First-principles data

Q: What does r²SCAN give for an O atom (bonded to 4 Zn at 1.95 to 2.04 Å) in non-crystalline Ga-Zn oxide of metal composition Ga:Zn = 1:5 (defect-free, quenched sample 1) (remark: such values missed their lab check; a learned potential made the glass)?
A: The ¹⁷O quadrupole coupling C_Q (eQV_zz/h) is 1.90 MHz and the electric field gradient asymmetry parameter is 0.54.

Q: What does HSE06 ΔSCF on r2SCAN geometries give for a random atom in In₂O₃ in the amorphous phase (defect-free) (remark: not checked against measurements; a learned potential made the glass)?
A: The XPS binding-energy shift of O 1s from the oxygen average in the defect-free film (highest value among 32 sites) is 0.79 eV, the site-to-site variation (1σ) in the O 1s core-level shift across 32 sites is 0.35 eV, the mean O 1s binding energy of the 13 sites bound to 3 In minus that of all O atoms in the defect-free film is -0.28 eV and the mean O 1s binding energy of the 19 sites bound to 4 In minus that of all O atoms in the defect-free film is 0.22 eV.

Q: What does r²SCAN give for ruthenium on the Ni sublattice at the Σ3 (112)[11̄0] symmetric tilt grain boundary in NiAl with the CsCl structure (4.98 solute atoms per nm²)?
A: The d_min(Ru-Al) is 2.47 angstrom, the d_min(Ru-Ni) is 2.88 angstrom, the q_Bader(Ru solute) is -3.21 e and the dilation normal to the GB plane relative to the clean GB is 0.09 angstrom.

Task: estimate the r2SCAN+rVV10 result for an inhibitor layer of pyrrole (bound by pyrrole + OH* → C4H4N* + H2O) on non-crystalline Al₂O₃ with 7.2 surface OH groups per square nanometer (1.11 nm² cell, 0.9 molecules per nm²) (remark: one patch of a glass that a learned potential made; sensitive to the site; the slab has a lower form; this layer may not form).
Answer: average length of the N–Al bonds anchoring the molecules to the surface 1.86 angstrom, mean Bader charge of the largest adsorbed fragment of a molecule -0.86 e and dipole moment change per cell with respect to the uninhibited surface (positive end outward = positive) -0.21 e Å

Task: estimate the rev-vdW-DF2 on r2SCAN+rVV10 geometries result for the reaction Al-N + H2O → Al-OH + H-N of one molecule with one Al-N bond in amorphous AlN (at one 1.86 Å bond picked for a low product, with the attacked Al bonded to 4 N, and the leaving N to 4 Al at angles of 94°, 101° and 139° to the bond) (remark: the same calculation in r2SCAN+rVV10 missed its lab check on reaction energies; a learned potential made the glass; other bonds change too; the search is unsure in glasses with a metal; the molecule falls apart with no barrier; the attacked bond doesn't fully break).
Answer: product-state energy with the free molecule plus empty glass as the zero of energy (negative = more stable) -1.83 eV

Task: estimate the r2SCAN-D4//ωB97X-D3(BJ) result for the gas-phase dissociative electron attachment e⁻ + MoCl5(NHtBu) → MoCl4(NHtBu)⁻ + Cl (remark: not checked against measurements; the neutral has a lower form).
Answer: thermochemical threshold at 0 K -1.85 eV

Task: estimate the optB88-vdW//rev-vdW-DF2 result for the reaction CO2* → CO* + O* on Si-terminated CoSi2(111) precovered with 3.6 CO per nm² (1.12 nm² cell) (remark: the same calculation in rev-vdW-DF2 missed its lab check on clean surfaces' barriers; any barrier to entering the layer is left out).
Answer: saddle-point energy with respect to the gaseous reactant -0.11 eV

Q: What does PBEsol on r2SCAN+rVV10 geometries give for a shorted capacitor of wurtzite Al0.67Sc0.33N (0001) between Si-ended NiSi2(111) electrodes (8 cation planes thick, ordered alloy with zigzag chains of the rarer cation, fluorite-type NiSi2 strained to fit the film, abrupt single-domain model) (remark: the same calculation in HSE06 missed its lab check)?
A: The n-type SBH (polarization away from the interface) is 0.94 eV, the electron Schottky barrier height with polarization pointing toward the interface is 1.03 eV, the hole barrier Φh at the interface with negative bound polarization charge is 1.87 eV and the φBp at the interface where P points from the film into the electrode is 1.78 eV.

Task: estimate the HSE06 on r2SCAN geometries result for an In atom (neighbours O at 2.06, 2.06 and 2.11 Å; H at 1.73 Å; nearest metal Zn at 3.17 Å; 1.73 Å from the defect) at an O vacancy holding two H (charge 0; as two H on metals; the missing O was bonded to 4 In; nearest metals In at 2.1 Å, In at 2.2 Å, In at 2.6 Å, In at 2.6 Å and In at 3.3 Å) in amorphous In-Ga-Zn oxide (In:Ga:Zn = 4:2:3) (remark: such values missed their lab check, which had only other elements; a learned potential made the glass; the sign means little, as η is near 1).
Answer: ¹¹⁵In nuclear quadrupole coupling constant (C_Q) 319 MHz and electric field gradient asymmetry parameter 0.91

Q: What does r2SCAN+rVV10 give for polar Pca2₁ Hf₀.₅Zr₀.₅O₂ containing Ba on 3.12% of cation sites together with compensating O-site vacancies on 1.56% of O sites ((001) film at +3% biaxial strain, one quasi-random Zr16Hf15BaO63 cell)?
A: The average AIM (Bader) charge of Ba is 1.54 e, the average AIM (Bader) charge of Hf is 2.73 e, the average AIM (Bader) charge of Zr is 2.69 e and the average AIM (Bader) charge of O is -1.36 e.

Q: What does ωB97X-D3(BJ) give for the product complex for the gas-phase abstraction reaction MoF₆ + H → MoF₅ + HF (doublet)?
A: The Mo–F separation for the bond that undergoes scission in the reaction is 2.38 angstrom, the bond order (Mayer) of the Mo–F bond broken on going from reactants to products is 0.21, the distance between the H and F atoms that become bonded in the reaction is 0.94 angstrom and the Mayer bond order of the new H–F bond made by the reaction is 0.92.

Task: estimate the HSE06 on r2SCAN+rVV10 geometries result for polar orthorhombic (Pca21) HfO₂ with Ce on 3.12% of the cation sites (stress-free, one quasi-random Hf31CeO64 cell, uniform polarization reversal through the tetragonal structure).
Answer: calculated E_gap (at the transition state) 4.2 eV

Q: What does RPBE//rev-vdW-DF2 give for CH₂NC(a) → CH₂(a) + CN(a) on the tungsten (110) surface (remark: not checked against measurements)?
A: The energy change of the surface reaction, each species adsorbed on its own is -1.40 eV.

Task: estimate the HSE06 on r2SCAN geometries result for an In atom (bonded to 6 O; 3.80 Å from the defect) at an O vacancy holding one H (charge +1; as H on metal; the missing O was bonded to 4 In; nearest metals In at 2.1 Å, In at 2.2 Å, In at 2.3 Å, In at 3.0 Å and Ga at 3.3 Å) in non-crystalline In-Ga oxide of metal composition In:Ga = 3:1 (remark: such values missed their lab check, which had only other elements; a learned potential made the glass).
Answer: ¹¹⁵In nuclear quadrupole coupling constant (C_Q) 300 MHz

Task: estimate the ωB97X-D3(BJ) result for the oxidative addition Co(CH₂CHCH₂)(CO)₂(g) + SiH₄(g) → CoH(CH₂CHCH₂)(SiH₃)(CO)₂(g) (remark: the bond is only partly broken in the product).
Answer: Hirshfeld charge of the cobalt atom in the product -0.04 e

Q: What does RPBE ΔSCF on r2SCAN+rVV10 geometries give for a surface Cu atom (bonded to 9 Cu, and to Si of the adsorbate; level with the adsorbate-free surface's top heavy atom; Cu-Cu 2.49 to 2.59 Å, Cu-adsorbate Si 2.36 Å; one of 2 alike) beside reacted Si2H6 (split into 2 × SiH3 (on Cu)) on uncovered (111) face of copper (coverage 1.14 per nm²) (remark: its lab check passed, but had no case like this; other products may be lower)?
A: The Cu 2p3/2 core-level binding energy relative to EF (calibrated against one experimental peak) is 932.98 eV and the Cu 2p3/2 CLS relative to the substrate component is 0.17 eV.